First-principles data

Y2Cu2O5 [Pnma]
functional: r2SCAN+U
highest magnetic moment on any atom: 0.62 μB
magnetisation μ0M: 0.00 T
energetic preference for ferromagnetism over the lowest-lying alternative ordering: -42 meV per magnetic atom

molybdenite (molybdenum disulphide) [P6_3/mmc], light: 405, lifetime: 1, gap: G0W0, bands: semilocal
functional: G0W0 from r2SCAN, with r2SCAN's spin-orbit correction
calculated cell absorber Eg: 1.40 eV

Zr2S3 [P21/m], no spin
functional: r²SCAN
atomic volume: 20.6 Å³ per atom

K2GeSe3 [P-1]
functional: r²SCAN
formation energy from the elements: -1.02 eV atom⁻¹

chalcopyrite lithium indium telluride [I-42d]
functional: GW (G0W0 from r2SCAN)
calculated band gap: 2.72 eV
measured: band gap 1.5 eV (tetragonal, direct)

β-PbO [Pbcm]
functional: r2SCAN+rVV10
shear modulus G: 15 GPa
Young's modulus (Y): 38 GPa

Al3Ta2Hf2 (21-31) surface [P6/mmm]
functional: r²SCAN
electron work function: 4.08 eV

RuMn4Ta5 (1 1 0) surface [P4/mmm], non-spin-polarized
functional: r²SCAN
electron work function: 4.73 eV

Fe13Ge2 [P-1]
functional: GGA-PBEsol
formation energy from the elements: -0.04 eV atom⁻¹

SnCaBa [Pnma]
functional: r²SCAN
formation energy from the elements: -0.83 eV atom⁻¹

Pt6NaGe4 [P-6m2]
functional: r²SCAN
atomic volume: 16.4 Å³ per atom

Ni4RbSb12 [Im-3]
functional: r²SCAN
mass density: 7.36 g/cc
energy above the convex hull of competing phases: 37 meV/atom
energy of cohesion: 3.09 eV atom⁻¹
electronic DOS g(EF): 0.65 per eV per atom

Ca2P2S6 [P2_1/c]
functional: diffusion Monte Carlo on cohesion (with LDA's fixed nodes, against r2SCAN+rVV10)
DMC correction to E_coh: -0.20 eV atom⁻¹

Al3Mn (21-31) surface [P-6m2]
functional: r²SCAN
remark: perhaps lowered by a distortion
surface energy: 1.27 J/m^2

B4C (boron carbide) [Cm]
functional: r2SCAN+rVV10
atomic volume: 7.2 Å³ per atom

Cs2SiF6 (cesium fluorosilicate) [Fm-3m]
functional: r²SCAN
shear modulus G: 7 GPa
Young's modulus (Y): 19 GPa

WBa3N4 (1 0 0) surface [Pbca]
functional: r²SCAN
surface energy: 0.59 J/m^2

Al6Cu6Mg [Immm]
functional: r²SCAN
volumetric swelling on lithium uptake: 29.9 %
average lithium insertion voltage: 0.04 V
mean lithium binding energy at interstitial sites: 0.04 eV
moles of Li atoms taken up per mole of host formula units: 4
energy above the convex hull of competing phases when fully loaded with lithium: 71 meV/atom

SrCa(CO3)2 [Pmc21]
functional: derived from diffusion Monte Carlo on cohesion (with LDA's fixed nodes) and from the RPA on formation and cohesion (on r2SCAN's orbitals)
RPA underbinding in the cohesive energy: 0.32 eV atom⁻¹

ternary skutterudite Ge3Ir2S3 [R-3]
functional: AMSET (on r2SCAN's bands)
electron mobility μn in the solar cell: 17.4 cm2/V·s
hole mobility μp in the solar cell: 412.2 cm2/V·s

Fe3Pd5 [Cmmm]
functional: r²SCAN
total magnetic moment per atom: 1.44 μB/atom

Ti3Mn2O8 [C2/m]
functional: HSE06
elastic modulus E at the HSE06 level: 104 GPa
shear modulus G: 37.5 GPa
bulk modulus K at the HSE06 level: 158 GPa

Zr2CdZn2 [I4/mmm]
functional: r²SCAN
shear modulus G: 42 GPa
Young's modulus (Y): 111 GPa

BaSiN2 [Cmce]
functional: the RPA on formation and cohesion (on r2SCAN's orbitals)
formation energy from exact exchange plus RPA correlation (EXX+RPA): -1.29 eV atom⁻¹
atomisation energy per atom within the random phase approximation (RPA): 5.24 eV atom⁻¹

Hf3TiN4 [Pm-3m], double counting: following, bands: pbesol, kelvin: 600
functional: PBEsol+DMFT at 600 K, paramagnetic
charge gap of the paramagnetic DMFT solution: 0.0 eV
m*/m_band (DMFT): 1.16
γ per formula unit (DMFT): 8.1 mJ/(mol K²)
long-lived local magnetic moment (DMFT): 0.19 μB
instantaneous local moment (DFT+DMFT): 1.473 μB

Ba8P5H [I-4]
functional: r2SCAN+rVV10
formation energy from the elements: -1.21 eV atom⁻¹

ScCu3O6 [Cmmm]
functional: r2SCAN+U
mass density: 5.41 g/cc
energy above the convex hull of competing phases: 123 meV/atom

Al2Ir2Eu [P4/nmm]
functional: r²SCAN
formation energy from the elements: -0.87 eV atom⁻¹

TbCrO4 (terbium chromate(V)) [I4_1/a]
functional: r2SCAN+U
shear modulus G: 63 GPa
Young's modulus (Y): 167 GPa

LiCs2Sb [Cmcm]
functional: AFQMC on cohesion (with the RPA's size correction)
AFQMC atomization energy per atom: 2.07 eV atom⁻¹
proportion of the cohesion energy arising from correlation effects: 52 %

orthorhombic stannous tungstate (0 1 0) surface
functional: r²SCAN
remark: may be polar
surface energy: 1.81 J/m^2

Rb2TeS4 [C2/m]
functional: AFQMC on cohesion (with the RPA's size correction)
AFQMC atomization energy per atom: 3.01 eV atom⁻¹
proportion of the cohesion energy arising from correlation effects: 55 %